Crystal & Symmetry & Case & Theory & Remark & Result \\
\hline
Sr2OsO2S2 & Imm2, #44 & - & r²SCAN & - & density of states within about 0.2 eV of the Fermi level 0.350 states/eV per atom \\
Na3ScF6 & P2_1/c, #14 & ε_biax = +2% in the (001) plane & GGA-PBEsol & - & energy relative to the unstrained cell 2.252 meV/atom; mean in-plane stress, positive in tension 1.744 GPa \\
B2 IrAl & - & P = 8 GPa & vdW-DF-C09 & doubtful & density of states within about 0.2 eV of the Fermi level 0.257 states/eV per atom; mean Fermi velocity 4.716 10⁵ m/s \\
Na7MnAs4 & P-42m, #111 & P = 1 GPa & GGA-PBE & doubtful & density of states within about 0.4 eV of the Fermi level 0.390 states/eV per atom; spin polarisation near the Fermi level 63.27 % \\
Sn5Ge2Si5 & P3m1, #156 & - & PET-OMat-S (machine-learned potential) & - & elastic constant C44 20.30 GPa \\
4H diamond (C) & P6_3/mmc, #194 & [0001] axis strained by +1.6%, remaining dimensions unchanged & Tersoff (force field) & - & energy relative to the unstrained cell 5.715 meV/atom; uniaxial stress, positive in tension 19.86 GPa \\
ZnPtF6 & R-3, #148 & - & PET-OMat-S (machine-learned potential) & - & bulk modulus 34 GPa \\
La2ZnZrO6 & Fm-3m, #225 & - & GGA-PBEsol & - & density 6.754 g/cm³; mean distance to the nearest neighbour 2.171 Å; lattice constant a 8.050 Å; mean distance from the Zr site to its 6 nearest neighbours 2.026 Å \\
CuSiP2 & I-42d, #122 & ε_biax = +2.4% in the (001) plane & LDA & - & density of states within about 0.2 eV of the Fermi level 0.570 states/eV per atom \\
ScB2P3 & Cmcm, #63 & - & PW91 & doubtful & density of states within about 0.4 eV of the Fermi level 0.424 states/eV per atom \\
Co5Ge2Si3 & P4/mmm, #123 & ε_biax = +1.5% in the (001) plane & GGA-PBEsol & - & strain normal to the (001) plane -2.083 % \\
HfWN & P31m, #157 & ε_biax = +0.8% in the (11-20) plane & r²SCAN & - & density of states within about 0.2 eV of the Fermi level 0.278 states/eV per atom; energy relative to the unstrained cell 2.788 meV/atom; mean in-plane stress, positive in tension 4.163 GPa \\